Within vdW-DF-cx, B4Co2Mo (Immm) (+3% biaxial strain in the (010) plane) is found to have an electronic DOS in a window of about ±0.2 eV centered on the Fermi energy of 0.289 states/eV per atom, a ΔE vs. the undeformed cell of 26.82 meV atom⁻¹ and a mean in-plane stress σ_∥ (positive = tensile) of 16.73 GPa.
GaGe (P63mc) was studied in MS2, where its electronic DOS in a window of about ±0.2 eV centered on the Fermi energy equals 0.368 states/eV per atom.